Task: estimate the vdW-DF-C09 result for ZrSn3O8 (#71) (remark: doubtful: it includes the strain energy of another functional's geometry).
Answer: E_mix (ref. SnO2 and ZrO2, both P42/mnm) 20.03 meV/atom